Ca₃In in Fm3̄m, No. 225, biaxially strained by -2% in the (001) plane
functional: MACE-MPA-0 (machine-learned potential)
volume: 31.6 Å³ per atom